Computed values

r2SCAN+rVV10 gives wurtzite-type GaN with indium substituted on 16.7% of the cation sites ((0001)-oriented film at 0% biaxial strain, single Ga$_{40}$In$_{8}$N$_{48}$ special quasirandom structure, monodomain) (remark: not checked against measurements) a stiffness tensor element c$_{11}$ of 332 GPa, a stiffness tensor element c$_{12}$ of 133 GPa, a stiffness tensor element c$_{13}$ of 100 GPa, a stiffness tensor element c$_{33}$ of 362 GPa and a stiffness tensor element c$_{44}$ of 86 GPa.

DFT-PBEsol predicts that the polar Pca2₁ phase of ZrO$_{2}$ with 12.5 cat.% Gd and F on 6.25% of anion sites (mechanically free, single Zr$_{28}$Gd$_{4}$O$_{60}$F$_{4}$ SQS, monodomain, long axis as 1, polarization as 3, sign of P taken from the fluorite reference) (remark: not checked against measurements) has a stiffness tensor element c$_{11}$ of 339 GPa, a stiffness tensor element c$_{22}$ of 351 GPa, a stiffness tensor element c$_{33}$ of 346 GPa, a stiffness tensor element c$_{23}$ of 126 GPa, a stiffness tensor element c$_{13}$ of 112 GPa and a stiffness tensor element c$_{12}$ of 138 GPa.

DFT-r2SCAN predicts that Hf$_{0.5}$Zr$_{0.5}$O$_{2}$ in space group Pca2₁ (No. 29) (one Hf$_{16}$Zr$_{16}$O$_{64}$ quasi-random supercell as a single-domain (001) film, equibiaxial strain of -3%, Voigt axes set with 1 on the long axis and 3 on the polarization vector counted from the fluorite structure) (remark: not checked against measurements) has a stiffness tensor element c$_{11}$ of 485 GPa, a stiffness tensor element c$_{22}$ of 411 GPa, a stiffness tensor element c$_{33}$ of 439 GPa, a stiffness tensor element c$_{23}$ of 165 GPa, a stiffness tensor element c$_{13}$ of 149 GPa and a stiffness tensor element c$_{12}$ of 220 GPa.

DFT (LDA) gives polar orthorhombic (Pca21) Hf0.5Zr0.5O2 with Lu on 12.5% of the cation sites and compensating vacancies on 3.12% of the O sites (stress-free, one quasi-random Hf14Zr14Lu4O62 cell, single domain, axis 1 the long one and 3 along the polarization as counted from fluorite) (remark: not checked against measurements) a stiffness tensor element c$_{11}$ of 358 GPa, a stiffness tensor element c$_{22}$ of 398 GPa, a stiffness tensor element c$_{33}$ of 401 GPa, a stiffness tensor element c$_{23}$ of 142 GPa, a stiffness tensor element c$_{13}$ of 132 GPa and a stiffness tensor element c$_{12}$ of 160 GPa.

r2SCAN+rVV10 predicts that wurtzite-type ZnO containing Ge at 4.17% of cation sites and charge-balancing cation vacancies at 4.17% of cation sites (fully relaxed, single Zn$_{44}$Ge$_{2}$O$_{48}$ SQS, single domain) (remark: not checked against measurements) has a stiffness tensor element c$_{11}$ of 182 GPa, a stiffness tensor element c$_{12}$ of 111 GPa, a stiffness tensor element c$_{13}$ of 98 GPa, a stiffness tensor element c$_{33}$ of 192 GPa and a stiffness tensor element c$_{44}$ of 34 GPa.

DFT-r2SCAN gives polar orthorhombic (Pca21) Hf0.5Zr0.5O2 with Ca on 3.12% of the cation sites and compensating vacancies on 1.56% of the O sites ((111) film at -3% biaxial strain, one quasi-random Zr16Hf15CaO63 cell, single domain, axis 1 the long one and 3 along the polarization as counted from fluorite) (remark: not checked against measurements) a stiffness tensor element c$_{11}$ of 418 GPa, a stiffness tensor element c$_{22}$ of 409 GPa, a stiffness tensor element c$_{33}$ of 397 GPa, a stiffness tensor element c$_{23}$ of 139 GPa, a stiffness tensor element c$_{13}$ of 143 GPa and a stiffness tensor element c$_{12}$ of 177 GPa.

r2SCAN+rVV10 predicts that wurtzite-type AlN with calcium substituted on 16.7% and titanium on 16.7% of the cation sites ((0001)-oriented film at -1% biaxial strain, single Al$_{32}$Ca$_{8}$Ti$_{8}$N$_{48}$ special quasirandom structure, monodomain) (remark: not checked against measurements) has a stiffness tensor element c$_{11}$ of 298 GPa, a stiffness tensor element c$_{12}$ of 142 GPa, a stiffness tensor element c$_{13}$ of 118 GPa, a stiffness tensor element c$_{33}$ of 262 GPa and a stiffness tensor element c$_{44}$ of 80 GPa.

DFT-PBEsol gives wurtzite-type AlN with zinc substituted on 16.7% and silicon on 16.7% of the cation sites (fully relaxed, single Al$_{32}$Zn$_{8}$Si$_{8}$N$_{48}$ SQS, single domain) (remark: not checked against measurements) a stiffness tensor element c$_{11}$ of 360 GPa, a stiffness tensor element c$_{12}$ of 133 GPa, a stiffness tensor element c$_{13}$ of 106 GPa, a stiffness tensor element c$_{33}$ of 362 GPa and a stiffness tensor element c$_{44}$ of 100 GPa.

DFT-HSE06 predicts that boron-doped wurtzite AlN (8.33% of cation sites) with dopants filling consecutive basal planes in turn (no external stress, supercell composition Al$_{44}$B$_{4}$N$_{48}$, one polar domain) (remark: not checked against measurements) has a stiffness tensor element c$_{11}$ of 405 GPa, a stiffness tensor element c$_{12}$ of 139 GPa, a stiffness tensor element c$_{13}$ of 115 GPa, a stiffness tensor element c$_{33}$ of 394 GPa and a stiffness tensor element c$_{44}$ of 126 GPa.

DFT-r2SCAN predicts that wurtzite-type AlN with calcium substituted on 8.33% and titanium on 8.33% of the cation sites ((0001)-oriented film at +2% biaxial strain, single Al$_{40}$Ca$_{4}$Ti$_{4}$N$_{48}$ special quasirandom structure, monodomain) (remark: not checked against measurements) has a stiffness tensor element c$_{11}$ of 310 GPa, a stiffness tensor element c$_{12}$ of 115 GPa, a stiffness tensor element c$_{13}$ of 111 GPa, a stiffness tensor element c$_{33}$ of 249 GPa and a stiffness tensor element c$_{44}$ of 112 GPa.

DFT-PBEsol gives wurtzite-type AlN with calcium substituted on 12.5% and germanium on 12.5% of the cation sites (fully relaxed, single Al$_{36}$Ca$_{6}$Ge$_{6}$N$_{48}$ SQS, single domain) (remark: not checked against measurements) a stiffness tensor element c$_{11}$ of 303 GPa, a stiffness tensor element c$_{12}$ of 128 GPa, a stiffness tensor element c$_{13}$ of 103 GPa, a stiffness tensor element c$_{33}$ of 289 GPa and a stiffness tensor element c$_{44}$ of 87 GPa.

DFT-PBEsol gives wurtzite AlN with Sc on 25% of the cation sites ((0001) film at -3% biaxial strain, one quasi-random Al36Sc12N48 cell, single domain) (remark: not checked against measurements) a stiffness tensor element c$_{11}$ of 343 GPa, a stiffness tensor element c$_{12}$ of 171 GPa, a stiffness tensor element c$_{13}$ of 134 GPa, a stiffness tensor element c$_{33}$ of 306 GPa and a stiffness tensor element c$_{44}$ of 78 GPa.